DFT results

r2SCAN+rVV10 predicts that bis(ethylcyclopentadienyl)ruthenium adsorbed on a full inhibitor layer of aniline (bound by aniline → C6H6N* + ½ H2; 2.6 per nm²), less one molecule per cell, on bare Mo(110) (1.54 nm² cell) has a d(Ru_ads–Mo_surf), shortest of 2.62 Å, a d(H_ads–Mo_surf), shortest of 1.93 Å, a height of the precursor Ru atom above the topmost heavy atom of the undisturbed layer of -0.1 Å and a net Bader charge of the adsorbed molecule of -0.85 e.